AlCr2, thin (110)-oriented layer, thickness of about 8 Å, with substitution of the outermost Al by Mg
functional: DFT-PBEsol
electron work function: 4.26 eV

NbS4Ti (P-6m2), neutral Nb_{Ti}, 24-atom host supercell, chemical potentials taken from the elemental phases
functional: r²SCAN+D3(BJ)
remark: doubtful: the cells may differ in a second way, such as a distortion that only some of them made, so their differences needn't come from the stated change
formation energy E_f: 0.65 eV

(110)-oriented SSeZr surface (Imma), d_slab = 5.3 Å
functional: HSE06@PBE
CBM depth below vacuum: 4.11 eV

(11-20)-oriented ordered Hg0.5Zn0.5S surface (R3m), d_slab = 5.9 Å
functional: DFT-PBEsol
ionisation energy: 5.85 eV